{"formula": "V6PdSb", "sg": "Pm-3", "xc": "MACE-MPA-0 (machine-learned potential)", "volume [Å³/atom]": 14.4}
{"formula": "SnMoS2Se2", "sg": "P-6m2", "case": "on the lattice of TiMoS2Se2", "xc": "HISS", "calculated band gap [eV]": 0.82}
{"formula": "TaFePtPd", "sg": "I-4m2", "xc": "PET-OMat-S (machine-learned potential)", "bulk modulus [GPa]": 140}
{"formula": "Pb3SnO6", "sg": "R-3", "case": "under uniaxial strain of +1% in the [11-20] direction", "xc": "DFT-r2SCAN", "energy relative to the unstrained cell [meV/atom]": 0.611, "uniaxial stress, positive in tension [GPa]": 1.377}
{"formula": "Y2O", "sg": "Fddd", "xc": "MS-PBEl", "volume [Å³/atom]": 20.5}
{"formula": "LaY3C8", "sg": "Immm", "xc": "DFT-PBEsol", "calculated band gap [eV]": 0.00}
{"formula": "CuCd", "sg": "Pnma", "xc": "SG4", "energy of formation [eV/atom]": 0.06}
{"formula": "CdSiN2", "sg": "I-42d", "case": "+2.4% biaxial strain parallel to (001), zero out-of-plane strain", "xc": "SOGGA", "calculated smallest direct gap [eV]": 2.048}
{"formula": "SrLaAu2P2", "sg": "P-3m1", "case": "-3.6% axial strain along [11-20] at fixed cross-section", "xc": "DFT-HSE06", "calculated band gap [eV]": 0.00}
{"formula": "BeCdSeTe", "sg": "Pmm2", "case": "biaxial ε∥ = +0.5%, (100) plane", "xc": "PET-MAD-S 1.6 (machine-learned potential)", "remark": "without LO-TO splitting", "top optical phonon [cm-1]": 458}
{"formula": "Ru3Zn", "sg": "P-6m2", "xc": "SCAN+rVV10", "density of states within about 0.2 eV of the Fermi level [states/eV per atom]": 0.512, "mean Fermi velocity [10⁵ m/s]": 5.424}
{"formula": "NbAl", "sg": "Cmmm", "xc": "HSE12", "calculated band gap [eV]": 0.00}
{"formula": "Sc2AlN3", "sg": "Immm", "case": "at 10 GPa", "xc": "DFT-HSE06", "calculated smallest direct gap [eV]": 2.799}
{"formula": "Y2Sc2Ge2N", "sg": "I4/mmm", "xc": "DFT-HSE06", "energy of formation [eV/atom]": -1.33}
{"formula": "Rh2CdIn", "sg": "P4/mmm", "xc": "PET-OMat-S (machine-learned potential)", "shear modulus (Hill average) [GPa]": 62.81, "Young's modulus (Hill average) [GPa]": 163.9, "elastic constant C11 [GPa]": 198.6, "elastic constant C12 [GPa]": 111.7, "elastic constant C13 [GPa]": 110.9, "elastic constant C33 [GPa]": 193.3}
{"formula": "AuGaSe2", "sg": "P42/m", "xc": "DFT-PBEsol", "static permittivity": 7.1}
{"formula": "KInO2", "sg": "P-3m1", "xc": "RPA@r²SCAN", "energy of formation [eV/atom]": -1.79}
{"formula": "MoW3O6", "sg": "R3", "xc": "MS2", "remark": "doubtful: it includes the strain energy of another functional's geometry", "energy of mixing from Mo2O3 and W2O3 in the R-3c structure [meV/atom]": -7.348}
{"formula": "AlSnO3", "sg": "P-31m", "case": "on the lattice of AlGeO3", "xc": "DFT-PBEsol", "static permittivity": 21.7}
{"formula": "La3AlO", "sg": "Pm-3m", "case": "+1.12% shear strain between [110] and [001]", "xc": "DFT-PBEsol", "phonon-limited resistivity at 300 K [μΩ cm]": 20.2}
{"formula": "Ti4Pt4In2BiSb", "sg": "I-4", "xc": "r²SCAN+SOC", "energy of formation [eV/atom]": -0.79}
{"formula": "SnBr2", "sg": "C2/m", "xc": "DFT (LDA)", "remark": "without LO-TO splitting", "top optical phonon [cm-1]": 160}
{"formula": "Rb2CdO2", "sg": "I4/mmm", "xc": "DFT-HSE06", "calculated band gap [eV]": 2.99}
{"formula": "MgSnPAs", "sg": "I212121", "xc": "DFT-r2SCAN", "energy of formation [eV/atom]": -0.41}
{"formula": "SnZr2S2Se4", "sg": "C2", "xc": "HSE06+D3(BJ)", "mean electron mass [m_e]": 0.38}
{"formula": "Ca2HgSi", "sg": "Fm-3m", "xc": "DFT-HSE06", "bulk modulus [GPa]": 43}
{"formula": "La2YO3", "sg": "C2/m", "xc": "DFT-HSE06", "calculated band gap [eV]": 0.00}
{"formula": "Zr2AlC", "sg": "R3m", "case": "cell parameters taken from Ti2AlC", "xc": "SevenNet-0 (machine-learned potential)", "lowest optical phonon at the zone centre (negative if imaginary) [cm⁻¹]": 157.5}
{"formula": "ZrMoSe3Te", "sg": "P3m1", "xc": "DFT-HSE06", "density of states within about 0.2 eV of the Fermi level [states/eV per atom]": 0.255}
{"formula": "Cd5S2Se3", "sg": "R3m", "case": "+0.5% biaxial strain in the (0001) plane", "xc": "Stillinger-Weber (force field)", "volume [Å³/atom]": 26.7}
{"formula": "Y2ScInN4", "sg": "Cmmm", "case": "under 4 GPa pressure", "xc": "DFT-r2SCAN", "longest distance from Y to its first shell of neighbours [Å]": 2.363, "change in volume [%]": -2.128}
{"formula": "B5P3AsSb", "sg": "R3m", "xc": "DFT-r2SCAN", "volume [Å³/atom]": 13.3}